{"formula": "Ti2CN", "sg": "I41/amd", "case": "Bi on N's site, an ordered alloy", "xc": "DFT (r2SCAN)", "remark": "not checked against measurements", "dissolution energy of Bi with bulk Bi and N2 as reference states [eV]": 11.91}
{"formula": "the reaction Ta(CH3O)5(NH)* → Ta(CH3OH)(CH3O)4N* on N-terminated ε-TaN(10-11)", "xc": "harmonic transition-state theory on r²SCAN+rVV10//rev-vdW-DF2", "remark": "the same calculation in rev-vdW-DF2 missed its lab check on barriers", "log₁₀ of the forward rate constant kf (s⁻¹) at 200 °C": 1.2, "log₁₀ of the forward rate constant kf (s⁻¹) at 300 °C": 3.3, "log₁₀ of the forward rate constant kf (s⁻¹) at 400 °C": 4.8, "log10 of the reverse rate coefficient in s⁻¹ at 300 °C": 9.5}
{"formula": "4H-SiC", "sg": "P6_3mc", "case": "substitutional P on the Si site complexed with a F interstitial, 4H polytype, charge +1, spin 1/2, on the quasi-cubic site of Si, about C1 symmetry, nucleus: P with 4 C at 1.77 to 1.84 Å, part of the defect, 1.77 Å from the atom with the most spin", "xc": "r²SCAN on HSE06 geometries", "remark": "this charge is never the stable one; the isotropic part lacks core polarization", "isotropic hfcc a(³¹P) [MHz]": -17.3, "anisotropic part of the ³¹P hyperfine tensor, (A∥ − a_iso)/2 [MHz]": -3.59}
{"formula": "HfZrO4", "sg": "Pc", "case": "substitutional Ta on the Hf site complexed with a missing Zr atom, ordered alloy, ground-state structure in each charge state", "xc": "hybrid DFT (HSE06)", "remark": "an unsure charge correction; not checked against measurements", "relaxation volume for q = -4, EF at the VBM [Å3]": 8.9, "charge-state -4 relaxation volume, Fermi level pinned to the conduction band edge [Å3]": 1.9}
{"formula": "NH/TiN(111) (1 ML, bulk-continuation N sites)", "case": "Cl atom (in Cl3Si; bonded to Si; accepting 2 H bonds from N; one of 3 alike) of the adsorbed product of the step N-H* + SiCl4 → N-SiCl3* + HCl, adsorbed at an areal density of 1.08/nm²", "xc": "PBEsol ΔSCF on r²SCAN+rVV10 geometries", "remark": "not checked against measurements; an idealized termination; the product may have lower forms", "Cl 2p3/2 binding energy shift relative to Cl bonded to Si in gas-phase SiCl4 (work function of the adsorbate-free surface added) [eV]": -3.72}
{"formula": "zinc-blende GaSb", "case": "interstitial F diffusion, path: the lowest for long-range travel, charge -1", "xc": "hybrid DFT (HSE06)", "remark": "not checked against measurements", "minimum eigenvalue of ΔPij = Pij(saddle) − ⟨Pij(ground state)⟩, averaged over orientations, P being the elastic dipole tensor (positive for expansion) [eV]": -3.7, "intermediate principal component of the activation elastic dipole, saddle point minus orientation-averaged ground state (positive if it expands the crystal) [eV]": 2.3, "largest principal value of the saddle-point elastic dipole tensor relative to the orientationally averaged ground-state dipole tensor (positive for lattice expansion) [eV]": 2.3}
{"formula": "α-Ga2O3:F (R-3c) with 1.04% of O replaced by F (6.5 × 10^20 cm^-3)", "case": "non-SOC calculation, ordered array of neutral impurities, host at its undoped r2SCAN lattice constants", "xc": "LAK on r²SCAN geometries", "remark": "the same calculation in HSE06 missed its lab check", "electron optical mass (pristine host, rigid-band model, same carrier concentration) [m0]": 0.377, "unscreened plasmon energy of the undoped host at matched electron density in the rigid-band approximation (RBA) [eV]": 1.54}
{"formula": "cubic GaAl3P4", "sg": "P-43m", "case": "substitutional Hf on the Al site, atomically ordered alloy, each species in equilibrium with its pure elemental phase", "xc": "r²SCAN with HSE06 band edges", "remark": "not checked against measurements", "defect formation energy at mid-gap [eV]": 0.69, "favoured charge state with the Fermi energy at the middle of the band gap [e]": 1}
{"formula": "CoH(PF3)4 on the Co-precovered (20.5 atoms nm⁻²), Co/Si-terminated CoSi(100) surface", "case": "supercell area of 1.56 nm²", "xc": "rev-vdW-DF2", "remark": "it may split as it lands", "nearest-neighbor distance from adsorbate Co to surface Co [Å]": 2.72, "nearest surface Co distance from adsorbate P [Å]": 2.39, "nearest surface Co distance from adsorbate F [Å]": 2.15, "nearest surface Co distance from adsorbate H [Å]": 1.64, "longest intra-adsorbate Co-P bond length [Å]": 2.16, "longest intra-adsorbate F-P bond length [Å]": 1.67}
{"formula": "the reaction Ti(N(CH3)2)3(Cp)* + H* → Ti(N(CH3)2)3* + CpH* on Si/Ti-terminated C54-TiSi2(131) (axes a < b < c)", "xc": "RPBE//rev-vdW-DF2", "remark": "an adsorbate's ring lies on the surface, and has nearly left its metal; only an estimate, as no saddle converged", "Ea relative to separately adsorbed reactants [eV]": 0.38}
{"formula": "Si(100)-(2×1) with the dangling bond of each dimer atom saturated by H", "case": "band of the symmetric C-H stretch of CH3 bonded to C (4 modes per cell) at the reacting site after the step Si-H* + Ir(acac)3 → Si-Ir(acac)2* + Hacac, 1.2 nm² surface cell", "xc": "r²SCAN+rVV10", "remark": "not checked against measurements; the product may have lower forms", "IR band intensity per simulation cell (electric field along the surface normal) [km/mol]": 4.6}
{"formula": "interstitial oxygen near the interface between amorphous HfO2 and the underlying amorphous In2O3", "case": "1.7 Å into the amorphous HfO2 from interface 2, bonded to 2 In + 1 O at charge +2, bonded to 2 Hf + 1 In at charge -2", "xc": "hybrid DFT (HSE06)", "remark": "one site in one model; a metastable level; not converged with the cell's size; its depth differs with its charge; this method missed its lab check", "thermodynamic transition level ε(+2/+1) relative to the valence band maximum of amorphous In2O3 [eV]": 1.66, "trap level (+2/+1) below EC of a-In2O3 [eV]": 0.38, "thermodynamic transition level ε(+2/+1) relative to the valence band maximum of amorphous HfO2 [eV]": 1.67, "trap level (+2/+1) below EC of a-HfO2 [eV]": 3.89, "thermodynamic transition level ε(+1/0) relative to the valence band maximum of amorphous In2O3 [eV]": 1.49, "trap level (+1/0) below EC of a-In2O3 [eV]": 0.55}
{"formula": "hexagonal Ti2AlN", "sg": "P6_3/mmc", "case": "interstitial Fe diffusion", "xc": "optB86b-vdW on r²SCAN geometries", "magnetic moment of the iron atom in the minimum-energy configuration [Bohr magnetons]": 0.9}
{"formula": "Ir substituting for one Ni atom at a depth of 3.8 Å in Si-terminated NiSi2(111)", "xc": "RPBE on rescaled rev-vdW-DF2 geometries", "remark": "the same calculation in rev-vdW-DF2 missed its lab check on pure metals", "formation energy of substitutional Ir on the Ni site, referenced to solid Ir and ferromagnetic solid Ni [eV]": -0.73}
{"formula": "α-cristobalite SiO2(101) with 4.9 single silanols per nm²", "case": "band of the rock of CH3 bonded to C (mixed with the C-C stretch of CH3 bonded to C; the 2nd highest in wavenumber of 3 such; one mode per cell) at the reacting site after the step O-H* + SiMe3(OEt) → O-SiMe2(OEt)* + CH4, 1.6 nm² cell", "xc": "rev-vdW-DF2", "remark": "not checked against measurements; the product may have lower forms", "IR band intensity per simulation cell (electric field along the surface normal) [km/mol]": 2.8}
{"formula": "clean (10-10) surface of GaN following HBr adsorption to a coverage of 2.0 molecules/nm²", "case": "0.99 nm² supercell", "xc": "r²SCAN+rVV10", "remark": "from a provisional projection", "baseline mean ICOHP per surviving Ga–N back bond, prior to modification, surface Ga that goes on to bond 1 added Br [eV]": -6.69, "average Ga-N back-bond ICOHP after surface modification (unbroken bonds, surface Ga with 1 added Br) [eV]": -5.54}